Compound	Space group	Case	Functional	Volume change [%]
LuBiAl2O6	P4/mmm	under 7.5 GPa	DFT-PBE	-3.466